DFT results

With PBEsol ΔSCF on r2SCAN+rVV10 geometries, we obtain for a surface O atom (bonded to 3 Hf; 3.9 Å below the adsorbate-free surface's top heavy atom) beside intact adsorbed Hf(NMe2)4 on amorphous HfO₂ with 6.7 OH groups/nm² (coverage 0.84 per nm²) (remark: its lab check passed, but had no case like this; one small patch, and a learned potential made the glass; at best metastable, as a reacted form is lower; a bond of the surface opens) an O 1s core-electron binding energy (CEBE) from the adsorbate-free substrate's vacuum level on a scale anchored to one measured line of 534.40 eV and a ΔBE(O 1s) vs. the substrate peak of -0.11 eV. With HSE06 ΔSCF on r2SCAN+rVV10 geometries, we obtain for an O atom (in CH2O2; bonded to C, and to Si of the surface) of reacted HCOOH (turned into C2H5O2 (with CH3 from the slab, on Si)) on am-SiO₂ with a surface concentration of 4.1 Si-CH₃ moieties per nm² (coverage 0.69 per nm²) (remark: its lab check passed, but had no case like this; one small patch, and a learned potential made the glass; other products may be lower) an O 1s core-electron binding energy (CEBE) from the adsorbate-free substrate's vacuum level on a scale anchored to one measured line of 537.40 eV and a ΔBE(O 1s) vs. the substrate peak of 0.12 eV. With PBEsol ΔSCF on r2SCAN+rVV10 geometries, we obtain for a surface O atom (bonded to H and 2 Al; donating an H bond to O; 2.5 Å below the adsorbate-free surface's top heavy atom) beside intact adsorbed Si2Cl6 on amorphous Al2O3 with 7.2 OH per nm² (coverage 0.90 per nm²) (remark: its lab check passed, but had no case like this; one small patch, and a learned potential made the glass; the surface is metastable, as it has a lower form; a bond of the surface opens) an O 1s core-electron binding energy (CEBE) from the adsorbate-free substrate's vacuum level on a scale anchored to one measured line of 537.75 eV and a ΔBE(O 1s) vs. the substrate peak of 1.70 eV.